DFT results

| Compound | Space group | System | Method | Electron affinity [eV] |
|---|---|---|---|---|
| (0 1 0) O3 V1 Zn1 surface | Cmcm, No. 63 | 10.2 Å film | r2SCAN+rVV10 | 4.29 |